Calculated properties

crystal	symmetry	system	theory	result
VSn3S4Se4	P2/m	Te substituting for S (next to 3 Sn), 1 in 8	r2SCAN+D3(BJ)	unit-cell parameter a 6.450 angstrom; lattice constant b 3.699 angstrom; c-axis length 12.12 angstrom; ⟨d_NN⟩ (dopant site, 3-fold coordination) 2.872 angstrom; lattice volume change on a per-atom basis 2.655 %
ruthenium(IV) oxide	C2/m	fluorine substitutional on oxygen (site 1 of 3), 1-in-24 replacement	r²SCAN	unit-cell parameter a 14.00 angstrom; lattice constant b 3.102 angstrom; c-axis length 4.647 angstrom; ⟨d_NN⟩ (dopant site, 3-fold coordination) 2.089 angstrom; lattice volume change on a per-atom basis 0.848 %
Cr9Ru4	R-3m	-	r²SCAN	unit-cell parameter a 4.638 angstrom; c-axis length 25.38 angstrom
Ta₃W₃Mo	Cm	bismuth substitutional on tungsten (site 1 of 3), 1-in-12 replacement	r²SCAN	unit-cell parameter a 4.604 angstrom; lattice constant b 3.238 angstrom; c-axis length 16.06 angstrom; ⟨d_NN⟩ (dopant site, 14-fold coordination) 3.000 angstrom; lattice volume change on a per-atom basis 1.721 %
orthorhombic MnAl₆	-	antimony substitutional on aluminum (site 1 of 3), 1-in-24 replacement	r²SCAN	unit-cell parameter a 7.475 angstrom; lattice constant b 6.468 angstrom; c-axis length 8.824 angstrom; ⟨d_NN⟩ (dopant site, 11-fold coordination) 2.850 angstrom; lattice volume change on a per-atom basis 1.962 %
W₃ReSe₄Te₄	Imm2	arsenic substitutional on selenium (next to 3 W), doped with 12.5% arsenic	rVV10	unit-cell parameter a 3.473 angstrom; lattice constant b 27.23 angstrom; c-axis length 6.035 angstrom; ⟨d_NN⟩ (dopant site, 3-fold coordination) 2.588 angstrom; lattice volume change on a per-atom basis -1.364 %
HfPd9Sn2	P4/mmm	Al substituting for Sn, 1 in 4	r²SCAN	unit-cell parameter a 3.980 angstrom; c-axis length 11.89 angstrom; ⟨d_NN⟩ (dopant site, 12-fold coordination) 2.784 angstrom; lattice volume change on a per-atom basis -1.533 %
BaCa₂Mg	P4/mmm	indium substitutional on magnesium, 1-in-8 replacement	r²SCAN	unit-cell parameter a 3.973 angstrom; c-axis length 10.64 angstrom; ⟨d_NN⟩ (dopant site, 8-fold coordination) 3.367 angstrom; lattice volume change on a per-atom basis -0.923 %
WMoRhAl₅	P4/mmm	cadmium substitutional on aluminum (next to 6 Al, 2 Mo, 2 Rh and 2 W), 1-in-20 replacement	r²SCAN	unit-cell parameter a 3.827 angstrom; c-axis length 8.170 angstrom; ⟨d_NN⟩ (dopant site, 12-fold coordination) 2.809 angstrom; lattice volume change on a per-atom basis 1.028 %
Rh₂PtAl	I4̄m2	indium substitutional on aluminum, 1-in-8 replacement	r²SCAN	unit-cell parameter a 3.876 angstrom; c-axis length 7.587 angstrom; ⟨d_NN⟩ (dopant site, 12-fold coordination) 2.782 angstrom; lattice volume change on a per-atom basis 1.293 %
ScSbS3	P21/m	-	r2SCAN+D3(BJ)	unit-cell parameter a 6.803 angstrom; lattice constant b 3.740 angstrom; c-axis length 9.086 angstrom; volumetric mass density 3.777 g/cm^3; average nearest-neighbour interatomic distance 2.541 angstrom; ∠(a, c) of the conventional cell 90.56 °
Ga4NPAs2	Pmm2	-	r²SCAN	unit-cell parameter a 3.770 angstrom; lattice constant b 7.585 angstrom; c-axis length 5.272 angstrom